Computed values

compound; space group; system; functional; energy relative to the unstrained cell [meV/atom]; shear stress [GPa]
NaNiO2; P21/c; +4.5% shear strain between [100] and [010]; PET-OMat-S (machine-learned potential); 3.520; 2.444